Calculated properties

[PBEsol ΔSCF on r2SCAN+rVV10 geometries] hydroxylated monoclinic HfO2(001) surface (7.6 bridging OH/nm²), C atom (bonded to H, O and 2 C) of intact adsorbed iPrOH, θ = 0.95 nm⁻² (remark: its lab check passed, but had no case like this): C 1s core-level binding energy (CLBE, from the surface's pre-adsorption vacuum level, aligned to one measured peak) = 292.05 eV